Q: What does WC give for LiNiAl2 (#225)?
A: The density of states within about 0.2 eV of the Fermi level is 0.247 states/eV per atom and the mean Fermi velocity is 9.325 10⁵ m/s.

Q: What does PBE+D3(BJ) give for Sn2GeSiS8 (#47) (remark: doubtful: it includes the strain energy of another functional's geometry)?
A: The formation energy is -0.22 eV per atom.

Q: What does DFT (PBEsol) give for HFeSe2 (#58) ((001) in-plane biaxial strain of +0.8%)?
A: The volume is 13.8 Å³ per atom.

Q: What does GFN1-xTB (tight binding) give for willemite-II Si3N4 (ε_[111] = -0.75%, uniaxial) (remark: doubtful)?
A: The hole mass (harmonic mean over directions) is 2.409 m_e.

Task: estimate the DFT (r2SCAN) result for GaAlP2 (P3m1) (-0.8% uniaxial strain along [0001]) (remark: without LO-TO splitting).
Answer: highest zone-center phonon 444 cm⁻¹

Q: What does PET-MAD-S 1.6 (machine-learned potential) give for monoclinic WP2 (ε_[010] = -3%, uniaxial)?
A: The energy relative to the unstrained cell is 10.45 meV/atom and the uniaxial stress, positive in tension is -7.531 GPa.

Q: What does PBE0@PBE give for KInS2 (R-3m)?
A: The computed band gap is 3.36 eV.

Task: estimate the DFT-LDA result for Cd6S3SeTe2 (P3m1).
Answer: lattice constant a 4.240 Å, lattice constant c 20.85 Å, density 5.652 g/cm³ and mean distance to the nearest neighbour 2.552 Å

Task: estimate the DFT (PBE) result for rutile HfO2 (P42/mnm) (-2% biaxial strain in the (001) plane).
Answer: energy relative to the unstrained cell 12.30 meV/atom and mean in-plane stress, positive in tension -7.655 GPa

Task: estimate the DFT (PBE) result for ordered ZnS0.5Se0.5 (#115).
Answer: density 4.596 g/cm³ and mean distance to the nearest neighbour 2.400 Å

Q: What does DFT (PBE) give for GeSc2Te4 (#119)?
A: The volume is 29.4 Å³ per atom.

Q: What does DFT (PBE) give for hexagonal LaCl3 (#176) ((0001) in-plane biaxial strain of +3.6%)?
A: The volume is 28.4 Å³ per atom.